At the LDA level, rhombohedral GaAgTe₂ (No. 160) shows a mean density of states in a window of roughly ±0.2 eV centred on E_F of 0.589 states/eV per atom and an average v_F of 6.270 10⁵ m/s.